Computed values

Crystal & System & Method & Remark & ⁶⁹Ga A-tensor eigenvalue of least magnitude [MHz] & ⁶⁹Ga principal hyperfine coupling constant (second largest in magnitude) [MHz] & Largest-magnitude principal value of the ⁶⁹Ga hyperfine tensor [MHz] \\
\hline
gallium(III) nitride & sodium at the gallium position, charge 0, spin 1, about Cs symmetry, nucleus: Ga with 4 N at 1.87 to 1.98 Å, 3.96 Å from the atom with the most spin & HSE06 & the isotropic part lacks core polarization & -6.58 & -6.99 & -7.02 \\